DFT results

HSE06 on r2SCAN geometries predicts that a Zn atom (neighbours O at 1.89 and 1.95 Å; nearest metal Ga at 3.13 Å; 1.92 Å from the defect) with the most spin in its sphere at an O vacancy (charge +1; the missing O was bonded to 2 In and 1 Zn; nearest metals Zn at 1.9 Å, In at 2.3 Å, In at 2.5 Å, Ga at 3.1 Å and Ga at 3.8 Å) in low-density non-crystalline InGaZnO₄ (mass density 5.24 g/cm³) (remark: not checked against measurements; a learned potential made the glass; the isotropic part lacks core polarization; this form is never the stable one in HSE06) has a contact hyperfine coupling to the Zn-67 nucleus of 554 MHz, a smallest-magnitude ⁶⁷Zn A-tensor principal component of 544 MHz, a zinc-67 principal hyperfine parameter A of intermediate magnitude of 545 MHz and a principal ⁶⁷Zn hyperfine coupling constant of largest magnitude of 572 MHz.
LAK on r2SCAN geometries gives a Zn atom (neighbours O at 1.88, 1.90 and 2.01 Å; nearest metal Zn at 2.91 Å; 1.97 Å from the defect) at an O vacancy (charge +1; the missing O was bonded to 1 Ga and 2 Zn; nearest metals Ga at 1.8 Å, Zn at 1.9 Å, Zn at 2.0 Å, Zn at 3.2 Å and Ga at 3.2 Å) in Ga-Zn-O in the amorphous phase (Ga:Zn at. ratio 1:5) (remark: not checked against measurements; a learned potential made the glass; the isotropic part lacks core polarization; this form is never the stable one in HSE06) a contact hyperfine coupling to the Zn-67 nucleus of 35.6 MHz, a smallest-magnitude ⁶⁷Zn A-tensor principal component of 27.4 MHz, a zinc-67 principal hyperfine parameter A of intermediate magnitude of 32.0 MHz and a principal ⁶⁷Zn hyperfine coupling constant of largest magnitude of 47.3 MHz.
LAK on r2SCAN geometries gives a Zn atom (neighbours O at 1.91, 1.93, 1.94 and 2.03 Å; H at 1.76 Å; nearest metal Zn at 2.98 Å; 1.76 Å from the defect) at interstitial H (charge 0; as H on metal; nearest metals Zn at 1.8 Å, Zn at 1.8 Å, Zn at 2.1 Å, Zn at 2.4 Å and Ga at 3.0 Å) in amorphous In-Ga-Zn oxide (In:Ga:Zn = 1:3:6) (remark: a learned potential made the glass; the structure isn't a minimum in HSE06; the isotropic part lacks core polarization; this form is never the stable one in HSE06) a contact hyperfine coupling to the Zn-67 nucleus of -42.6 MHz, a smallest-magnitude ⁶⁷Zn A-tensor principal component of -20.2 MHz, a zinc-67 principal hyperfine parameter A of intermediate magnitude of -51.7 MHz and a principal ⁶⁷Zn hyperfine coupling constant of largest magnitude of -55.9 MHz.